{"compound": "tin tungstate", "space_group": "I4₁md", "method": "RPBE", "remark": "doubtful: it includes the strain energy of another functional's geometry", "energy of mixing from SnO2 and WO2 in the P42/mnm structure [meV/atom]": 39.96}